Computed values

| crystal | system | method | remark | log₁₀ of the first-order rate constant for reaction from the adsorbed state, in s⁻¹, at 100 °C | log₁₀ of the first-order rate constant for reaction from the adsorbed state, in s⁻¹, at 200 °C | log₁₀ of the first-order rate constant for reaction from the adsorbed state, in s⁻¹, at 300 °C | log₁₀ of the first-order rate constant for reaction from the adsorbed state, in s⁻¹, at 400 °C |
|---|---|---|---|---|---|---|---|
| silanol-terminated SiO2(101) in the α-cristobalite structure, α_OH = 4.9 OH/nm² (single silanols only) | reaction O-H* + VCp2 → O-V(C5H5)* + CpH (first ligand exchange), surface cell area 1.63 nm² | transition-state theory on HSE06-D3(BJ)//r2SCAN+rVV10 | r2SCAN+rVV10 missed its lab check on barriers; a second program differs on some of this step's energies; the products lie above the transition state | -1.9 | 1.2 | 3.2 | 4.6 |